Simulation summary

1. FeCd2SeTe2 (C2/m): MACE-MPA-0 (machine-learned potential) shear modulus (Hill average) 14.88 GPa, Young's modulus (Hill average) 39.96 GPa, Poisson's ratio (Hill average) 0.343, longitudinal speed of sound in a polycrystal 3.047 km/s, transverse speed of sound in a polycrystal 1.490 km/s, elastic Debye temperature 169.5 K
2. Bi3Ag4Zn4Sb (I4mm): PET-OMAD-S (machine-learned potential) shear modulus (Hill average) 14.31 GPa, Young's modulus (Hill average) 40.09 GPa, elastic constant C11 84.73 GPa, elastic constant C12 44.91 GPa, elastic constant C13 67.23 GPa, elastic constant C33 105.0 GPa
3. Rh5Fe3 (P4/mmm): PET-OMat-S (machine-learned potential) shear modulus (Hill average) 137.7 GPa, Young's modulus (Hill average) 259.7 GPa, elastic constant C11 266.4 GPa, elastic constant C12 -76.95 GPa, elastic constant C13 29.13 GPa, elastic constant C33 208.6 GPa
4. Cd3SbI3 (Pm): PET-OMat-S (machine-learned potential) shear modulus (Hill average) 5.44 GPa, Young's modulus (Hill average) 14.07 GPa, Poisson's ratio (Hill average) 0.294, longitudinal speed of sound in a polycrystal 2.024 km/s, transverse speed of sound in a polycrystal 1.093 km/s, elastic Debye temperature 103.1 K
5. Mn4YBaP4 (P4/mmm): DFT (r2SCAN) (remark: doubtful) shear modulus (Hill average) 67.24 GPa, Young's modulus (Hill average) 165.4 GPa, elastic constant C11 201.2 GPa, elastic constant C12 92.23 GPa, elastic constant C13 58.86 GPa, elastic constant C33 130.7 GPa
6. Al4NP2As (Pm): GFN1-xTB (tight binding) shear modulus (Hill average) 34.20 GPa, Young's modulus (Hill average) 88.46 GPa, Poisson's ratio (Hill average) 0.293, Vickers hardness (empirical estimate) 5.165 GPa, longitudinal speed of sound in a polycrystal 6.434 km/s, transverse speed of sound in a polycrystal 3.481 km/s
7. AlGaIn5Sb7 (R3m): PET-MAD-S 1.6 (machine-learned potential) shear modulus (Hill average) 24.91 GPa, Young's modulus (Hill average) 64.64 GPa, elastic constant C11 85.29 GPa, elastic constant C12 32.34 GPa, elastic constant C13 42.88 GPa, elastic constant C33 72.40 GPa
8. Zn6CdS7 (R3m): Stillinger-Weber (force field) shear modulus (Hill average) 26.40 GPa, Young's modulus (Hill average) 71.09 GPa, elastic constant C11 112.1 GPa, elastic constant C12 55.28 GPa, elastic constant C13 59.38 GPa, elastic constant C33 123.0 GPa